CaAlSi2 in Pnma
functional: r²SCAN
N_3d(E_F) of Ca in states/(eV·Ca atom): 0.30
N_3p(E_F) of Al in states/(eV·Al atom): 0.19
N_3p(E_F) of Si in states/(eV·Si atom): 0.25

YAgIn3 in I4mm
functional: r²SCAN
N_4d(E_F) of Y in states/(eV·Y atom): 0.49
N_4d(E_F) of Ag in states/(eV·Ag atom): 0.027
N_5s(E_F) of In in states/(eV·In atom): 0.018
N_5p(E_F) of In in states/(eV·In atom): 0.13

Ag2GeSbTe4 in P2/m
functional: r2SCAN+rVV10
N_4d(E_F) of Ag in states/(eV·Ag atom): 0.078
N_4s(E_F) of Ge in states/(eV·Ge atom): 0.18
N_4p(E_F) of Ge in states/(eV·Ge atom): 0.071
N_5s(E_F) of Sb in states/(eV·Sb atom): 0.12
N_5p(E_F) of Sb in states/(eV·Sb atom): 0.091
N_5s(E_F) of Te in states/(eV·Te atom): 0.009

La2FeAgC in P4/mmm
functional: r²SCAN
N_5d(E_F) of La in states/(eV·La atom): 0.82
N_4f(E_F) of La in states/(eV·La atom): 0.070
N_3d(E_F) of Fe in states/(eV·Fe atom): 0.51
N_4d(E_F) of Ag in states/(eV·Ag atom): 0.063
N_2p(E_F) of C in states/(eV·C atom): 0.074

Ba6Rh2Au in C2/m
functional: r²SCAN
N_5d(E_F) of Ba in states/(eV·Ba atom): 0.67
N_4d(E_F) of Rh in states/(eV·Rh atom): 0.20
N_5d(E_F) of Au in states/(eV·Au atom): 0.026

AgAl3(BO3)4 in R32
functional: r²SCAN
N_4d(E_F) of Ag in states/(eV·Ag atom): 0.41
N_3p(E_F) of Al in states/(eV·Al atom): 0.003
N_2p(E_F) of B in states/(eV·B atom): 0.004
N_2p(E_F) of O in states/(eV·O atom): 0.14

Mg2Ni2H5 in P4/mmm
functional: r²SCAN
N_3d(E_F) of Ni in states/(eV·Ni atom): 0.27
N_1s(E_F) of H in states/(eV·H atom): 0.049

Nb4GaGe in P4/mcc
functional: r²SCAN
N_4d(E_F) of Nb in states/(eV·Nb atom): 0.83
N_4s(E_F) of Ga in states/(eV·Ga atom): 0.008
N_4p(E_F) of Ga in states/(eV·Ga atom): 0.076
N_4s(E_F) of Ge in states/(eV·Ge atom): 0.006
N_4p(E_F) of Ge in states/(eV·Ge atom): 0.067

La6AuAs5 in C2/m
functional: r2SCAN+rVV10
N_5d(E_F) of La in states/(eV·La atom): 0.75
N_4f(E_F) of La in states/(eV·La atom): 0.051
N_5d(E_F) of Au in states/(eV·Au atom): 0.032
N_4s(E_F) of As in states/(eV·As atom): 0.006
N_4p(E_F) of As in states/(eV·As atom): 0.055

SrCu4Si2 in I4/mcm
functional: r²SCAN
N_4d(E_F) of Sr in states/(eV·Sr atom): 0.32
N_3d(E_F) of Cu in states/(eV·Cu atom): 0.12
N_3p(E_F) of Si in states/(eV·Si atom): 0.45

Ba2NbS4 in I4/mmm
functional: r2SCAN+rVV10
N_5d(E_F) of Ba in states/(eV·Ba atom): 0.075
N_4d(E_F) of Nb in states/(eV·Nb atom): 1.29
N_3p(E_F) of S in states/(eV·S atom): 0.12

Na2TeCl5 in Cmcm
functional: r2SCAN+rVV10
N_5s(E_F) of Te in states/(eV·Te atom): 0.006
N_5p(E_F) of Te in states/(eV·Te atom): 0.30
N_3p(E_F) of Cl in states/(eV·Cl atom): 0.037

Mn2Co3Ge in P-3m1
functional: r²SCAN
N_3d(E_F) of Mn in states/(eV·Mn atom): 0.51
N_3d(E_F) of Co in states/(eV·Co atom): 0.46
N_4s(E_F) of Ge in states/(eV·Ge atom): 0.021
N_4p(E_F) of Ge in states/(eV·Ge atom): 0.12

CaSc4Pd5 in P4/mmm
functional: r²SCAN
N_3d(E_F) of Ca in states/(eV·Ca atom): 0.43
N_3d(E_F) of Sc in states/(eV·Sc atom): 0.64
N_4d(E_F) of Pd in states/(eV·Pd atom): 0.13

Y2Fe4Co13 in R3m
functional: r²SCAN
N_4d(E_F) of Y in states/(eV·Y atom): 0.47
N_3d(E_F) of Fe in states/(eV·Fe atom): 0.37
N_3d(E_F) of Co in states/(eV·Co atom): 0.78

Ca4Ag3Sn in Pmm2
functional: r²SCAN
N_3d(E_F) of Ca in states/(eV·Ca atom): 0.42
N_4d(E_F) of Ag in states/(eV·Ag atom): 0.021
N_5s(E_F) of Sn in states/(eV·Sn atom): 0.020
N_5p(E_F) of Sn in states/(eV·Sn atom): 0.56

Hf2BiP in P63/mmc
functional: r²SCAN
N_5d(E_F) of Hf in states/(eV·Hf atom): 0.40
N_6s(E_F) of Bi in states/(eV·Bi atom): 0.007
N_6p(E_F) of Bi in states/(eV·Bi atom): 0.048
N_3p(E_F) of P in states/(eV·P atom): 0.019

Cs2RbAgCl5 in Cmc21
functional: r2SCAN+rVV10
N_4d(E_F) of Ag in states/(eV·Ag atom): 0.98
N_3p(E_F) of Cl in states/(eV·Cl atom): 0.42

Mg4Ir7Si6 in Im-3m
functional: r²SCAN
N_5d(E_F) of Ir in states/(eV·Ir atom): 0.51
N_3p(E_F) of Si in states/(eV·Si atom): 0.35

Ba6AgZn5 in Cmmm
functional: r²SCAN
N_5d(E_F) of Ba in states/(eV·Ba atom): 0.99
N_4d(E_F) of Ag in states/(eV·Ag atom): 0.036
N_3d(E_F) of Zn in states/(eV·Zn atom): 0.006

Y2Rh3IrSi4 in P-4m2
functional: r²SCAN
N_4d(E_F) of Y in states/(eV·Y atom): 0.80
N_4d(E_F) of Rh in states/(eV·Rh atom): 0.41
N_5d(E_F) of Ir in states/(eV·Ir atom): 0.31
N_3p(E_F) of Si in states/(eV·Si atom): 0.37

Cu5Au2Al2 in C2/m
functional: r²SCAN
N_3d(E_F) of Cu in states/(eV·Cu atom): 0.090
N_5d(E_F) of Au in states/(eV·Au atom): 0.093
N_3p(E_F) of Al in states/(eV·Al atom): 0.44

PdAuGa4 in I41/amd
functional: r²SCAN
N_4d(E_F) of Pd in states/(eV·Pd atom): 0.18
N_5d(E_F) of Au in states/(eV·Au atom): 0.085
N_4s(E_F) of Ga in states/(eV·Ga atom): 0.11
N_4p(E_F) of Ga in states/(eV·Ga atom): 0.32

BaCu3Zn2 in P6/mmm
functional: r²SCAN
N_5d(E_F) of Ba in states/(eV·Ba atom): 0.99
N_3d(E_F) of Cu in states/(eV·Cu atom): 0.083
N_3d(E_F) of Zn in states/(eV·Zn atom): 0.013